DFT results

VPt [P4/mmm] (+2% uniaxial strain along [001], other dimensions held) was studied in MEAM (force field), where its energy relative to the unstrained cell equals 8.414 meV/atom and its uniaxial stress, positive in tension equals 8.773 GPa.